With r2SCAN+D3(BJ), we obtain for tetragonal Ti2ZnSn [I4/mmm] a formation enthalpy of -0.4 eV per atom.
Calculations on the (11-20) surface plane of trigonal Eu2H3Br [P-3m1] (4.0 Å thick) with hybrid DFT (HSE06) yield an ionization energy of 3.6 eV.
Calculations on BaRhBiO6 [P312] with vdW-DF2 yield a largest local magnetic moment (spin contribution) of 1.005 μ_B.
With DFT (r2SCAN), we obtain for the (100) surface plane of tetragonal LaPdNiSb2 [P4/nmm] (6.8 Å thick) an average distance from each atom to its closest neighbor of 2.673 Å, a film thickness (nucleus to nucleus) of 5.112 Å and a smallest interatomic separation of 2.432 Å.
Calculations on Ag4Pd2InSb [Immm] with PET-OMAD-S (machine-learned potential) (remark: doubtful: the cell and its end members may not have kept one structure) yield an alloy formation enthalpy from the I4/mmm parent compounds Ag6InSb and Pd6InSb of -38.55 meV per atom.
Calculations on tetragonal TaRu2RhAl2 [P4mm] with DFT (r2SCAN) yield a unit cell dimension a of 3.024 Å and a cell length c of 18.56 Å.
Calculations on an arsenic-on-silicon substitution in tetragonal Ir3NiSi2 [P-4m2] (site fraction 1/8) with r2SCAN+SOC yield a D(E) averaged from about 0.4 eV below to about 0.4 eV above EF of 0.552 states/eV per atom.
Calculations on the (010) surface of MnAlSi [Pnma] (6.0 Å film) with DFT (PBEsol) yield an average distance from each atom to its closest neighbor of 2.448 Å, a film thickness (nucleus to nucleus) of 4.805 Å and a smallest interatomic separation of 2.422 Å.
With MACE-MPA-0 (machine-learned potential), we obtain for a neutral nickel self-interstitial in triclinic Y3NiAl3 [P-1] (28-atom supercell, elemental reference states) a formation energy of -0.1 eV.
With DFT (LDA), we obtain for Pb substituting for In in InAl5P2As4 [Pm] (1 in 4) a computed maximum bandgap in the neighbourhood of the Fermi energy of 0.694 eV and a computed HOMO-LUMO gap of 0.000 eV.
Calculations on the (010) surface of Cu2V2O7 [Fdd2] (15.2 Å film) with r2SCAN+D3(BJ) (remark: not the ground state) yield a surface formation energy of 0.7 J m⁻².
With r2SCAN+SOC, we obtain for the (100) surface plane of tetragonal WRu3 [I4/mmm] (3.8 Å thick) a surface formation energy of 3.2 J m⁻².